Simulation summary

Crystal & Symmetry & Case & Method & Remark & Result \\
\hline
a-InGaZnO4 at a low density of 5.24 g/cm³ & - & O atom (neighbours Zn at 1.95 Å (which has 4 O), Zn at 1.96 Å (3 O), Zn at 2.05 Å (3 O), In at 2.13 Å (5 O); 3.35 Å from the defect) at an O vacancy (charge 0; the missing O was bonded to 1 In and 2 Zn; nearest metals Zn at 1.6 Å, In at 1.8 Å, Zn at 2.1 Å, Zn at 3.8 Å and In at 4.0 Å) & r2SCAN & such values missed their lab check; a learned potential made the glass & ¹⁷O NMR quadrupolar coupling parameter C_Q -1.58 MHz; quadrupole asymmetry parameter η 0.40 \\
gas-phase dissociative electron attachment e⁻ + BH2(NHMe) → BH2⁻ + NHMe & - & - & r2SCAN-D4//ωB97X-D3(BJ) & not checked against measurements; a ground state's spin is unsure & E_th (thermochemical, 0 K) 5.07 eV \\
antipolar orthorhombic (Pbca) Hf0.5Zr0.5O2 with Y on 6.25% of the cation sites and compensating vacancies on 1.56% of the O sites & - & clamped to the polar phase's (001) plane at +1% biaxial strain, in its own lowest orientation, one quasi-random Hf15Zr15Y2O63 cell & LDA & not checked against measurements & energy relative to the polar orthorhombic Pca2_1 film -16.2 meV per formula unit \\
diamond cubic Si & Fd-3m & zinc–zinc complex (Zn_Si–Zn_Si), charge +1, spin 1/2, about C2h symmetry, nucleus: Si with 4 Si at 2.35 to 2.36 Å, 3.79 Å from the atom with the most spin, mean of 4 alike & r2SCAN on HSE06 geometries & probably depends on the cell's size; sensitive to the k-mesh & site spin magnetisation (Voronoi-cell integration) 0.017 electrons \\
CH3CH2C(O)CCHC/Mo(110) adsorption system & - & - & rev-vdW-DF2 & - & net adsorbate charge (Bader partitioning of the electron density) -2.09 e; Δφ on adsorption at 1.12 nm² per adsorbate -0.49 eV; upper end of the adsorbate's harmonic vibrational spectrum 3019 cm-1 \\
adsorbed CH3CH(CH2)NC(CH3)NCH(CH3)CH3 on Co/Si-terminated CoSi(100) & - & - & rev-vdW-DF2 & - & shortest adsorbate-to-substrate C–Si bond distance 1.93 Å; shortest adsorbate-to-substrate N–Co bond distance 1.96 Å; shortest adsorbate-to-substrate N–Si bond distance 1.83 Å; longest C–C bond in the adsorbed species 1.53 Å; d_max(C-N) within the adsorbate 1.49 Å \\
Ir(acac)(CO)2 + CH3OH → IrH(CH3O)(acac)(CO)2 (oxidative addition, gas phase) & - & acac: acetylacetonate & PW6B95-D3(BJ)//ωB97X-D3(BJ) & the same calculation in ωB97M-V missed its lab check on activation energies & 298 K activation enthalpy for the singlet channel measured from the separated-reactant asymptote 178.0 kJ mol⁻¹ \\
dissociative electron ionisation of an isolated MoOCl3 molecule into MoCl3⁺, atomic oxygen and 2 outgoing electrons & - & - & B2GP-PLYP-D3(BJ)//ωB97X-D3(BJ) & not checked against measurements & E_th (thermochemical, 0 K) 15.20 eV \\